DFT results

HfO<sub>2</sub>/SiO<sub>2</sub> bilayer on (001) silicon, Si atom (bonded to 1 H at 1.47 Å, 2 O at 1.62 to 1.63 Å and 1 Si at 2.39 Å; bonded to the added H; 0.1 Å into the amorphous SiO2 from the Si/SiO2 interface at the channel's upper face) at interstitial H (charge +1; 1.3 Å into the amorphous SiO2 from the Si/SiO2 interface at the channel's upper face) in a stack / r2SCAN ΔSCF on HSE06 geometries (remark: atoms' shifts narrowly missed their lab check; one small model of the interface; the frozen core made Si's shifts 12% too large in test molecules) / core-level Si 2p binding-energy shift (relative to the same atom without the defect): 0.38 eV
Si(001) with an overlayer of Si<sub>4</sub>O<sub>5</sub>N<sub>2</sub>, Si atom (bonded to 3 Si at 2.36 to 2.41 Å; 2.3 Å from the defect's centre; 3.2 Å into the Si from the interface) at a Si vacancy (charge 0; 1.8 Å into the Si from the interface) in a stack / PBEsol ΔSCF on HSE06 geometries (remark: atoms' shifts narrowly missed their lab check; one small model of the interface; atoms move off their sites; the frozen core made Si's shifts 12% too large in test molecules) / core-level Si 2p binding-energy shift (relative to the mean line inside the Si without the defect): -0.77 eV / initial-state part of the Si 2p shift (relative to the mean line inside the Si without the defect): -0.67 eV / final-state (screening) part of the Si 2p shift (relative to the mean line inside the Si without the defect): -0.10 eV
c-silicon, complex of C on a lattice site and In on a lattice site, charge -1, atom: Si with 3 Si at 2.33 to 2.35 Å and 1 In at 2.56 Å, 2.6 Å from the defect / r2SCAN ΔSCF (remark: such values missed their lab check; one k-point can split like atoms by about 0.3 eV; the frozen core may make Si's shifts 10 to 20% too large) / core-level Si 2p binding-energy shift (relative to the perfect crystal): -0.79 eV / initial-state part of the Si 2p shift (relative to the perfect crystal): -0.72 eV / final-state (screening) part of the Si 2p shift (relative to the perfect crystal): -0.07 eV
Si(001) with an overlayer of SiO<sub>2</sub>, Si atom (bonded to 3 O at 1.61 to 1.62 Å and 1 Si at 2.32 Å; 1.4 Å from the defect's centre; 5.1 Å into the amorphous SiO2 from the interface) at an O vacancy (charge 0; 5.3 Å into the amorphous SiO2 from the interface) in a stack / r2SCAN ΔSCF on HSE06 geometries (remark: atoms' shifts narrowly missed their lab check; one small model of the interface; the frozen core made Si's shifts 12% too large in test molecules) / core-level Si 2p binding-energy shift (relative to the same atom without the defect): -0.78 eV
amorphous SiO<sub>2</sub> on an amorphous InGaZnO<sub>4</sub> substrate, Si atom (bonded to 1 H at 1.47 Å and 3 O at 1.61 to 1.66 Å; bonded to the added H; 1.6 Å into the amorphous SiO2 from the interface) at an O vacancy with added 2 H (charge +2; 1.0 Å into the amorphous SiO2 from the interface) in a stack / r2SCAN ΔSCF on HSE06 geometries (remark: atoms' shifts narrowly missed their lab check; one small model of the interface; includes a wider rearrangement of the stack; the frozen core made Si's shifts 12% too large in test molecules) / core-level Si 2p binding-energy shift (relative to the same atom without the defect): -0.03 eV
Si<sub>3</sub>N<sub>4</sub> capped with SiO<sub>2</sub>, Si atom (bonded to 4 N at 1.74 to 1.80 Å; 6.8 Å into the amorphous Si3N4 from the interface) in a stack / HSE06 ΔSCF (remark: atoms' shifts narrowly missed their lab check; one small model of the interface; the frozen core made Si's shifts 12% too large in test molecules) / core-level Si 2p binding-energy shift (relative to the mean line inside the amorphous Si3N4): 0.34 eV
SiO<sub>2</sub> on the (001) surface of Si<sub>0.75</sub>Ge<sub>0.25</sub> constrained in plane to the silicon lattice, Si atom (bonded to 1 H at 1.54 Å and 3 Si at 2.35 to 2.37 Å; bonded to the added H; 1.5 Å into the Si0.75Ge0.25 from the interface) at interstitial H (charge -1; 0.5 Å into the Si0.75Ge0.25 from the interface) in a stack / PBEsol ΔSCF on HSE06 geometries (remark: atoms' shifts narrowly missed their lab check; one small model of the interface; the alloy is an ordered stand-in; the frozen core made Si's shifts 12% too large in test molecules) / core-level Si 2p binding-energy shift (relative to the same atom without the defect): -0.52 eV / initial-state part of the Si 2p shift (relative to the same atom without the defect): -0.65 eV / final-state (screening) part of the Si 2p shift (relative to the same atom without the defect): 0.13 eV
SiO<sub>2</sub> film on (11-20)-oriented 4H-SiC, Si atom (bonded to 1 F at 1.59 Å and 3 C at 1.81 to 1.89 Å; bonded to the added F; 0.8 Å into the 4H-SiC from the interface) at a Si dangling bond (backed by three C) with added F (charge 0; 0.2 Å into the 4H-SiC from the interface) in a stack / r2SCAN ΔSCF on HSE06 geometries (remark: atoms' shifts narrowly missed their lab check; one small model of the interface; the frozen core made Si's shifts 12% too large in test molecules) / core-level Si 2p binding-energy shift (relative to the same atom without the defect): 0.85 eV